ordered Ta1.5Nb0.5O5 in Amm2, hydrogen atom occupying an oxygen lattice site (site 3 of 6), 1 in 20 by r2SCAN (remark: doubtful: it includes the strain energy of another functional's geometry) => ΔE_sub 5.1 eV
CaClF in P63/mmc, scandium atom occupying a calcium lattice site, 1 in 8 by PBEsol (remark: doubtful: it includes the strain energy of another functional's geometry) => ΔE_sub 2.3 eV
ordered Sc0.8In0.2N in C2/m, carbon atom occupying a nitrogen lattice site (next to 1 In and 5 Sc), 1 in 15 by PBE => ΔE_sub 3.6 eV
Sr3Si2Sb4 in C2/c, Se substituting for Sb (next to 1 Si), 1 in 16 by r2SCAN+rVV10 (remark: doubtful: it includes the strain energy of another functional's geometry) => ΔE_sub -1.1 eV
HfO8Ti2W in Pmm2, bismuth atom occupying a titanium lattice site (site 1 of 2), 1 in 4 by PBEsol => ΔE_sub 5.2 eV
ordered WS1.5Te0.5 in P3m1, phosphorus atom occupying a sulfur lattice site (site 3 of 3), 1 in 12 by r2SCAN+rVV10 (remark: doubtful: it includes the strain energy of another functional's geometry) => ΔE_sub 1.6 eV
rocksalt sodium fluoride in Fm-3m, lead atom occupying a sodium lattice site, 1 in 16 by PET-OMat-S (machine-learned potential) => ΔE_sub 4.2 eV
ordered In0.75Ga0.25Te0.25Se0.75 in P3m1, arsenic atom occupying a selenium lattice site (site 1 of 3), 1 in 12 by PBE+D3(BJ) (remark: doubtful) => ΔE_sub 1.1 eV